Computed values

With PET-OMAD-S (machine-learned potential), we obtain for HGaO2 (Pmn21) (on the lattice of HAlO2) (remark: doubtful) a bulk modulus B_0 of 301 GPa.
Calculations on Cs2NaScF6 (Fm-3m) with LDA yield a bulk modulus B_0 of 52 GPa.
With PET-OMat-S (machine-learned potential), we obtain for Fe3Ni5 (Pmm2, orthorhombic) a bulk modulus B_0 of 172 GPa.
With PET-OMat-S (machine-learned potential), we obtain for CoNi3Ge2Si2 (Pm, monoclinic) a bulk modulus B_0 of 156 GPa.
With PET-OMAD-S+D3(BJ) (machine-learned potential), we obtain for YScGaN3 (P3m1, trigonal) a bulk modulus B_0 of 195 GPa.
Calculations on ordered Hf0.5Zr0.5I4 (P2, monoclinic) with PET-MAD-S 1.6+D3(BJ) (machine-learned potential) yield a bulk modulus B_0 of 12 GPa.
Calculations on Bi5Sb3Te12 (Pm) with GFN1-xTB (tight binding) (remark: doubtful: it relaxed to a cell whose proportions differ from the given one's by over 8%) yield a bulk modulus B_0 of 59 GPa.
Calculations on Y2AlN3 (P6_3mc, hexagonal) with SevenNet-0 (machine-learned potential) yield a bulk modulus B_0 of 126 GPa.
With r2SCAN, we obtain for Zn3SeTe2 (P3m1, trigonal) a bulk modulus B_0 of 54 GPa.
With PET-MAD-S 1.6 (machine-learned potential), we obtain for WVC2 (Pmm2, orthorhombic) a bulk modulus B_0 of 276 GPa.
With PET-OMat-S (machine-learned potential), we obtain for MnFe2Co3Ni6 (Pmm2, orthorhombic) a bulk modulus B_0 of 179 GPa.
With PBEsol, we obtain for HfZrGe2O8 (I-4) a bulk modulus B_0 of 227 GPa.
With MACE-MPA-0 (machine-learned potential), we obtain for CaLu2CrO6 (R-3) a bulk modulus B_0 of 115 GPa.
With r2SCAN, we obtain for BaAlSi (P-6m2, hexagonal) a bulk modulus B_0 of 52 GPa.
With PET-OMAD-S (machine-learned potential), we obtain for KSb2 (Fd-3m, cubic) a bulk modulus B_0 of 36 GPa.
With r2SCAN, we obtain for RbSn2AsBr2 (P-6m2, hexagonal) a bulk modulus B_0 of 30 GPa.
Calculations on TaSiC2 (P3m1, trigonal) with PBEsol yield a bulk modulus B_0 of 215 GPa.
With PET-OMat-S (machine-learned potential), we obtain for Y2GaN3 (I4/mmm, tetragonal) a bulk modulus B_0 of 143 GPa.
Calculations on zinc-blende cadmium sulfide with r2SCAN+D4 yield a bulk modulus B_0 of 62 GPa. As measured, CdS (hexagonal, P63mc) has a bulk modulus of 61.4 GPa (single crystal, 293 K, Reuss value from single-crystal elastic constants).
Calculations on W (Im-3m) with PBE yield a bulk modulus B_0 of 305 GPa. Measurements on it find a bulk modulus of 311 GPa (bcc).
Calculations on CSi3 (Cmcm) with r2SCAN yield a bulk modulus B_0 of 134 GPa.
With MACE-MPA-0 (machine-learned potential), we obtain for Ta3Co3Ge2Si (P-6) a bulk modulus B_0 of 216 GPa.
With r2SCAN, we obtain for InGaAlN3 (Cm, monoclinic) a bulk modulus B_0 of 180 GPa.
Calculations on Na2ZnVO4 (P-6m2) with SevenNet-l3i5 (machine-learned potential) yield a bulk modulus B_0 of 66 GPa.